CaLaPd4 (F-43m) / r²SCAN (remark: metallic, and in good metals electrons carry most of the heat) / bulk over shear modulus: 3.03 / longitudinal sound speed: 4.26 km/s / transverse sound speed: 2.04 km/s / mean sound speed: 2.29 km/s / Debye temperature: 254 K / minimum lattice thermal conductivity: 0.64 W/(m K)
HfTaGe (I4/mmm) / r²SCAN (remark: metallic, and in good metals electrons carry most of the heat) / bulk over shear modulus: 2.22 / longitudinal sound speed: 4.52 km/s / transverse sound speed: 2.39 km/s / mean sound speed: 2.68 km/s / Debye temperature: 303 K / minimum lattice thermal conductivity: 0.75 W/(m K)
Cs2AlP3O10 (P2_1/c) / r²SCAN / bulk over shear modulus: 1.74 / longitudinal sound speed: 3.97 km/s / transverse sound speed: 2.26 km/s / mean sound speed: 2.52 km/s / Debye temperature: 295 K / minimum lattice thermal conductivity: 0.73 W/(m K)
Pt5InSn (P4/mmm) / r²SCAN (remark: metallic, and in good metals electrons carry most of the heat) / bulk over shear modulus: 3.00 / longitudinal sound speed: 4.11 km/s / transverse sound speed: 1.97 km/s / mean sound speed: 2.22 km/s / Debye temperature: 254 K / minimum lattice thermal conductivity: 0.66 W/(m K)
Rh7In (Fm-3m) / r²SCAN (remark: metallic, and in good metals electrons carry most of the heat) / bulk over shear modulus: 1.97 / longitudinal sound speed: 5.87 km/s / transverse sound speed: 3.23 km/s / mean sound speed: 3.60 km/s / Debye temperature: 441 K / minimum lattice thermal conductivity: 1.2 W/(m K)
SrNiAgGe (P4/nmm) / r²SCAN (remark: metallic, and in good metals electrons carry most of the heat) / bulk over shear modulus: 3.17 / longitudinal sound speed: 3.40 km/s / transverse sound speed: 1.60 km/s / mean sound speed: 1.80 km/s / Debye temperature: 192 K / minimum lattice thermal conductivity: 0.47 W/(m K)
Ba2Pt4AuGa3 (P-4m2) / r²SCAN (remark: metallic, and in good metals electrons carry most of the heat) / bulk over shear modulus: 6.25 / longitudinal sound speed: 3.25 km/s / transverse sound speed: 1.18 km/s / mean sound speed: 1.34 km/s / Debye temperature: 144 K / minimum lattice thermal conductivity: 0.41 W/(m K)
InBr (Cmcm) / r2SCAN+rVV10 / bulk over shear modulus: 2.20 / longitudinal sound speed: 2.56 km/s / transverse sound speed: 1.36 km/s / mean sound speed: 1.52 km/s / Debye temperature: 144 K / minimum lattice thermal conductivity: 0.30 W/(m K)